Calculated properties

free-standing (111) slab of nonpolar orthorhombic (Pbcn) HfO<sub>2</sub> with 5 cation layers, hkl in the 4.9 × 5.7 × 5.2 Å cell setting, NH-for-O substitution at 2 per 48 Å² on each face by r2SCAN+rVV10 (remark: not checked against measurements; it may have no barrier to the lower form; sensitive to the arrangement of H; only metastable) -> avg. O bond length (O CN = 3, higher-E<sub>vac</sub> side) 2.12 Å, Bader charge averaged over O atoms bound to 3 cations on the face of higher vacuum level -1.35 e
Pca2_1 Hf<sub>0.5</sub>Zr<sub>0.5</sub>O<sub>2</sub> (101) slab in vacuum (8 cation layers), P ∥ c, alternating Hf/Zr planes, 2 H<sub>2</sub>O(ads) per face and 1 H⁺ moved (P+ face → P− face) per 37 Å² by r2SCAN+rVV10 (remark: not checked against measurements) -> ⟨M–O⟩ bond length of 3-coordinated O at the negative polar (P⁻) termination 2.12 Å, mean atoms-in-molecules (AIM) charge per O atom bonded to 3 cations at the negative (P−) polar face -1.32 e, average cation–OH bond length for 1-fold coordinated OH on the negative polar surface 2.07 Å, average Bader charge of OH coordinated to 1 cation on the negatively polarized surface -0.69 e, ⟨d(M–OH)⟩ for μ_2-OH on the P− face 2.20 Å, ⟨q<sub>Bader</sub>⟩ for OH coordinated by 2 cations on the negative polar face -0.71 e
a free-standing (100) film of 6 cation layers cut from tetragonal (P42/nmc) ZrO2, indexed on a 3.6 × 3.6 × 5.2 Å cell, bare by r2SCAN+rVV10 (remark: not checked against measurements; the film left that phase as it relaxed, and what it became depends on the search) -> average bond length d<sub>avg</sub> of surface O coordinated to 3 metal atoms 2.15 Å, avg. Bader charge of surface O (CN = 3) -1.32 e
free-standing wurtzite (P6_3mc) ZnO(11-20) slab with 10 cation layers, pristine surface by r2SCAN+rVV10 (remark: not checked against measurements) -> average bond length d<sub>avg</sub> of surface O coordinated to 3 metal atoms 1.89 Å, avg. Bader charge of surface O (CN = 3) -1.21 e
substrate-free alpha-Al<sub>2</sub>O<sub>3</sub> film (R-3c corundum) with (01-12) orientation and 8 layers of cations, indexed with a = 4.8 Å, b = 4.8 Å, c = 13.0 Å, slab cell relaxed in plane, per-area values normalized to the as-cut area, no adsorbates by r2SCAN+rVV10 (remark: not checked against measurements) -> average bond length d<sub>avg</sub> of surface O coordinated to 3 metal atoms 1.84 Å, avg. Bader charge of surface O (CN = 3) -1.65 e, average bond length d<sub>avg</sub> of surface O coordinated to 4 metal atoms 1.92 Å, avg. Bader charge of surface O (CN = 4) -1.68 e